Computed values

- Li2ZnSi in F-43m, element: Zn: PBEsol, harmonic single-axis r.m.s. vibration amplitude of zinc at 298 K calculated with the PBEsol functional 0.097 Å